Calculated properties

[DFT-r2SCAN] SrNi2Ga2 [I4/mmm]: interband ε_2 at 0.5 eV = 27, interband ε_2 at 0.75 eV = 18, interband ε_2 at 1 eV = 17, interband ε_2 at 1.25 eV = 23, interband ε_2 at 1.5 eV = 16, interband ε_2 at 2 eV = 10
[DFT-r2SCAN] ScRhIrAl [F-43m]: interband ε_2 at 3 eV = 9.1, interband ε_2 at 5 eV = 17
[DFT-r2SCAN] LaAu3Sn2 [Immm]: interband ε_2 at 3 eV = 9.8, interband ε_2 at 5 eV = 6.6
[DFT-r2SCAN] Ti4ZnN2 [Cmcm]: interband ε_2 at 0.5 eV = 50, interband ε_2 at 0.75 eV = 40, interband ε_2 at 1 eV = 33, interband ε_2 at 1.25 eV = 28, interband ε_2 at 1.5 eV = 22, interband ε_2 at 2 eV = 21
[DFT-r2SCAN] LaAgAl5 [P4/mmm]: interband ε_2 at 0.5 eV = 53, interband ε_2 at 0.75 eV = 42, interband ε_2 at 1 eV = 37, interband ε_2 at 1.25 eV = 25, interband ε_2 at 1.5 eV = 24, interband ε_2 at 2 eV = 30
[r²SCAN+U] double perovskite Sr2CuOsO6: interband ε_2 at 0.5 eV = 2.6, interband ε_2 at 0.75 eV = 0.35, interband ε_2 at 1 eV = 0.57, interband ε_2 at 1.25 eV = 2.4, interband ε_2 at 1.5 eV = 1.2, interband ε_2 at 2 eV = 0.85
[DFT-r2SCAN] ScTiIr2 [P4/mmm]: interband ε_2 at 0.5 eV = 45, interband ε_2 at 0.75 eV = 34, interband ε_2 at 1 eV = 27, interband ε_2 at 1.25 eV = 19, interband ε_2 at 1.5 eV = 19, interband ε_2 at 2 eV = 17
[DFT-r2SCAN] Rh2TiIn [I4/mmm]: interband ε_2 at 0.5 eV = 20, interband ε_2 at 0.75 eV = 17, interband ε_2 at 1 eV = 17, interband ε_2 at 1.25 eV = 18, interband ε_2 at 1.5 eV = 22, interband ε_2 at 2 eV = 25
[DFT-r2SCAN] MoRu3 [P-6m2]: interband ε_2 at 0.5 eV = 121, interband ε_2 at 0.75 eV = 70, interband ε_2 at 1 eV = 47, interband ε_2 at 1.25 eV = 48, interband ε_2 at 1.5 eV = 51, interband ε_2 at 2 eV = 43
[DFT-r2SCAN] MgHf2ZrN [P4/mmm]: interband ε_2 at 3 eV = 15, interband ε_2 at 5 eV = 6.0
[DFT-r2SCAN] Pd2AlBi [P4/mmm]: interband ε_2 at 3 eV = 10, interband ε_2 at 5 eV = 7.6
[DFT-r2SCAN] Ca2PtIn8 [P4/mmm]: interband ε_2 at 0.5 eV = 73, interband ε_2 at 0.75 eV = 66, interband ε_2 at 1 eV = 62, interband ε_2 at 1.25 eV = 47, interband ε_2 at 1.5 eV = 37, interband ε_2 at 2 eV = 21
[r²SCAN+rVV10] Ba2Pd5Sb4 [Fmmm]: interband ε_2 at 3 eV = 8.6, interband ε_2 at 5 eV = 7.5
[r²SCAN+rVV10] scandium diiodide (ScI2) [P63mc]: interband ε_2 at 0.5 eV = 2.8, interband ε_2 at 0.75 eV = 0.84, interband ε_2 at 1 eV = 0.43, interband ε_2 at 1.25 eV = 0.35, interband ε_2 at 1.5 eV = 0.61, interband ε_2 at 2 eV = 0.27
[DFT-r2SCAN] V2CrCo3Ga2 [Pn-3m]: interband ε_2 at 0.5 eV = 49, interband ε_2 at 0.75 eV = 22, interband ε_2 at 1 eV = 16, interband ε_2 at 1.25 eV = 17, interband ε_2 at 1.5 eV = 20, interband ε_2 at 2 eV = 31
[DFT-r2SCAN] NpOS [P4/nmm]: interband ε_2 at 0.5 eV = 5.4, interband ε_2 at 0.75 eV = 5.0, interband ε_2 at 1 eV = 4.7, interband ε_2 at 1.25 eV = 5.0, interband ε_2 at 1.5 eV = 6.5, interband ε_2 at 2 eV = 5.6
[DFT-r2SCAN] Ca3Ag2Au [P4/mmm]: interband ε_2 at 3 eV = 4.3, interband ε_2 at 5 eV = 3.5
[DFT-r2SCAN] YScMg6 [P4/mmm]: interband ε_2 at 0.5 eV = 13, interband ε_2 at 0.75 eV = 25, interband ε_2 at 1 eV = 44, interband ε_2 at 1.25 eV = 39, interband ε_2 at 1.5 eV = 23, interband ε_2 at 2 eV = 19
[DFT-r2SCAN] Fe2ZnC [R3m]: interband ε_2 at 0.5 eV = 22, interband ε_2 at 0.75 eV = 17, interband ε_2 at 1 eV = 16, interband ε_2 at 1.25 eV = 24, interband ε_2 at 1.5 eV = 25, interband ε_2 at 2 eV = 21
[DFT-r2SCAN] Ba2Pd3Ga4Ge [P-4m2]: interband ε_2 at 0.5 eV = 75, interband ε_2 at 0.75 eV = 50, interband ε_2 at 1 eV = 40, interband ε_2 at 1.25 eV = 34, interband ε_2 at 1.5 eV = 25, interband ε_2 at 2 eV = 16
[DFT-r2SCAN] TmPt2Si [Pnma]: interband ε_2 at 0.5 eV = 30, interband ε_2 at 0.75 eV = 27, interband ε_2 at 1 eV = 19, interband ε_2 at 1.25 eV = 22, interband ε_2 at 1.5 eV = 20, interband ε_2 at 2 eV = 21
[DFT-r2SCAN] Ca2Ag2Zn3 [C2/m]: interband ε_2 at 0.5 eV = 104, interband ε_2 at 0.75 eV = 62, interband ε_2 at 1 eV = 40, interband ε_2 at 1.25 eV = 21, interband ε_2 at 1.5 eV = 16, interband ε_2 at 2 eV = 11
[DFT-r2SCAN] ordered Ta0.5Nb0.5W7 [Cmmm]: interband ε_2 at 3 eV = 20, interband ε_2 at 5 eV = 21
[DFT-r2SCAN] YPd2 [Cmcm]: interband ε_2 at 0.5 eV = 19, interband ε_2 at 0.75 eV = 21, interband ε_2 at 1 eV = 22, interband ε_2 at 1.25 eV = 17, interband ε_2 at 1.5 eV = 16, interband ε_2 at 2 eV = 14